## a free-standing (011) film of 8 cation layers cut from monoclinic (P21/c) Hf0.5Zr0.5O2, Hf and Zr in alternate planes, with 3 × (O added as a peroxide) on each face per 38 Å² cell
r2SCAN+rVV10 results
remark: not checked against measurements; the k-mesh can miss a band edge
electron affinity E_ea of the termination with the higher vacuum energy, using the bulk conduction band edge: 4.21 eV
bulk-based EA of the surface with the lower E_vac: 3.42 eV

## unsupported (111) nanosheet comprising 5 cationic layers of c-ZrO2 (Fm-3m), at +3% biaxial strain, bare, held to its symmetry
one-shot HSE06 on r2SCAN+rVV10 orbitals and geometries results
remark: not checked against measurements; keeps its phase only while its symmetry is held; the k-mesh can miss a band edge
EA (bulk band edge, mean of both faces): 2.60 eV

## free-standing (112) slab of tetragonal (P42/nmc) HfO2 with 8 cation layers, top and bottom surfaces each with 1 additional O bonded as peroxide per 36 Å² in-plane cell, indices in the 3.6 × 3.6 × 5.2 Å basis
r2SCAN+rVV10 results
remark: not checked against measurements; the k-mesh can miss a band edge
EA (bulk band edge, mean of both faces): 2.42 eV